SiN2 (space group Pa-3) | GW (G₀W₀@r2SCAN) | theoretical energy gap: 7.10 eV
BeCd$_{2}$ZnS$_{4}$ (space group R3m), +2.4% uniaxial strain along [11-20] | PBEsol (remark: without LO-TO splitting) | highest phonon wavenumber at q = 0 (without LO–TO splitting): 602 cm-1
B$_{5}$N$_{3}$PAs (space group Imm2) | mBEEF | electron effective mass: 0.34 m0
MnIrCoGe (space group F-43m), at 9 GPa | PET-OMat-S (machine-learned potential) (remark: without LO-TO splitting) | highest phonon wavenumber at q = 0 (without LO–TO splitting): 259 cm-1
rutile-type ruthenium dioxide, +1% uniaxial strain along [100] | r²SCAN (remark: doubtful: the k-mesh, or the interpolation on it, may be too coarse) | electron-phonon mass enhancement parameter λ: 0.654
LiK$_{2}$Rb$_{2}$F$_{5}$ (space group C2/m) | DSH | theoretical lowest direct band-gap energy E$_{dir}$: 11.87 eV
Cs$_{2}$SrMg$_{2}$S$_{4}$ (space group C2/m), -1.6% biaxial strain in the (001) plane | r²SCAN (remark: without LO-TO splitting) | highest phonon wavenumber at q = 0 (without LO–TO splitting): 399 cm-1
calcium oxide (space group Cmcm) | MACE-MPA-0+D3(BJ) (machine-learned potential) | relative energy (rocksalt phase = 0): 100.3 meV/atom
MoCu (space group P4/mmm), on the lattice of MoIr | r²SCAN | average nearest-neighbor distance: 2.753 Å | mean Cu-site bond distance (CN = 12): 2.756 Å
Ru4Zn2GaGe (space group P4/mmm) | PBEsol | bulk resistivity at room temperature: 14.3 μΩ cm
HfTiMnNi (space group P4mm) | PBEsol | density of electronic states g(E) within roughly 0.2 eV on either side of the Fermi level: 0.752 states/eV per atom | ⟨v$_{F}$⟩: 3.254 10⁵ m/s | modulus of rigidity (Hill average): 58.83 GPa | Hill-averaged Young's modulus: 159.0 GPa | elastic modulus C$_{11}$: 291.7 GPa | elastic modulus C$_{12}$: 109.5 GPa
Mg2WAu3 (space group P4/mmm) | MACE-MPA-0 (machine-learned potential) (remark: without LO-TO splitting) | highest phonon wavenumber at q = 0 (without LO–TO splitting): 255 cm-1